DFT results

Crystal, Space group, Case, Method, Remark, Result
Sr2GeO4, P21/m, "(010) surface, 14.6 Å film", hybrid DFT (HSE06), -, electron affinity 1.99 eV
orthorhombic Sc₂CrSbO₈, Cmmm, "scandium-site hafnium (Hf_Sc), 1 out of 8", DD-RSH-CAM, doubtful, calculated widest gap near the Fermi level 0.983 eV
(112̄0)-oriented trigonal GaSiO₃ surface, P3̄1m, 9.4 Å thick layer, hybrid DFT (HSE06), -, electron affinity 3.43 eV
(100)-oriented tetragonal BaScAu surface, P4/nmm, 14.5 Å thick layer, DFT (r2SCAN), -, density of states within about 0.2 eV of the Fermi level 1.350 states/eV per atom
(110)-oriented orthorhombic Y₂CuTe surface, Cmcm, 7.9 Å thick layer, DFT (r2SCAN), -, calculated band gap 0.00 eV
Pd7B3, P63mc, "neutral B interstitial, 40-atom cell", DFT (PBEsol), -, density of states within about 0.4 eV of the Fermi level 0.338 states/eV per atom
(100)-oriented orthorhombic Cd₄HgSeTe₄ surface, Imm2, 6.8 Å thick layer, hybrid DFT (HSE06), -, mean distance to the nearest neighbour 2.727 Å; distance between the film's outermost nuclei 5.021 Å; shortest distance between two atoms 2.604 Å
tetragonal TaNb₆, I4/mmm, -, hybrid DFT (HSE06), doubtful: it includes the strain energy of another functional's geometry, formation energy 0.00 eV per atom
L12 Ni₃Ge, -, "nickel-site antimony (Sb_Ni), Sb doping level: 16.7%", DFT (r2SCAN), -, mean distance from the doped site to its 12 nearest neighbours 2.732 Å; change in volume per atom 18.50 %
rhombohedral Sc₄Rh₂NiGa, R3̄m, -, DFT (PBEsol), -, density of states within about 0.2 eV of the Fermi level 0.595 states/eV per atom; shear modulus (Hill average) 44.88 GPa; Young's modulus (Hill average) 120.3 GPa; elastic constant C11 188.2 GPa; elastic constant C12 99.98 GPa; elastic constant C13 89.71 GPa
RuPt2Al4, R-3m, -, hybrid DFT (HSE06), -, calculated band gap 0.00 eV
Au₈Sb, -, "(110) thin film, ~13 Å thick, outermost Au replaced by Cu", DFT (PBEsol), -, density of states within about 0.2 eV of the Fermi level 0.360 states/eV per atom
rhombohedral CdAl₄Sb₄S, R3m, -, DFT (PBEsol), doubtful: it relaxed to a cell whose proportions differ from the given one's by over 8%, mean electron effective mass 0.12 electron masses
Ti4TaFe5, P4/mmm, "(110) surface, 4.2 Å film", DFT (r2SCAN), doubtful, work function 4.18 eV
rhombohedral Ni₃Cu, R3̄m, -, DFT (r2SCAN), doubtful: it includes the strain energy of another functional's geometry, formation energy 0.03 eV per atom
tetragonal VW₂MoSi₈, P4/mmm, "silicon-site germanium (Ge_Si) (next to 5 Si, 4 V and 1 W), 1 out of 32", hybrid DFT (HSE06), -, substitution energy 0.63 eV